Simulation summary

| Compound | Space group | System | Theory | Result |
|---|---|---|---|---|
| Ni2RhZn | I4/mmm | - | r2SCAN+SOC | orbital moments (spins along c, Rh) 0.020 μB; orbital moments (spins along a, Rh) 0.042 μB |
| Sc2Ni9Zn | P4/mmm | - | r2SCAN+SOC | magnetic anisotropy constant 0.16 MJ/m³; magnetic anisotropy energy 0.016 meV per magnetic atom; magnetic anisotropy field 1.9 T; magnetic hardness parameter 2.06; bound on the energy product 10 kJ/m³ |
| Li2HgCl4 | P-42m | - | r2SCAN+rVV10 | field gradient Vzz (Hg) -2.58 ×10²¹ V/m²; field gradient's asymmetry (Hg) 0.00 |
| MnCu3Au2 | Fddd | - | DFT (r2SCAN) | field gradient Vzz (Au) -2.51 ×10²¹ V/m²; field gradient's asymmetry (Au) 0.24 |
| CaMgAu2 | R-3m | 197Au Mössbauer spectrum | DFT (r2SCAN) | quadrupole splitting (Au) 1.56 mm/s; field gradient Vzz (Au) 14.7 ×10²¹ V/m²; field gradient's asymmetry (Au) 0.00 |
| TiAuGaAl | Pmmm | - | DFT (r2SCAN) | quadrupole coupling size (Au) 263 MHz; highest NQR line (Au) 136 MHz |
| SrCuMnS3 | P21/m | - | r2SCAN+SOC | magnetic anisotropy constant 0.082 MJ/m³; magnetic anisotropy energy 0.061 meV per magnetic atom |
| Gd4OsBr4 | C2/c | 189Os Mössbauer effect | r2SCAN+rVV10 | quadrupole coupling (Os) 9.64 mm/s; field gradient Vzz (Os) 13.5 ×10²¹ V/m²; field gradient's asymmetry (Os) 0.12 |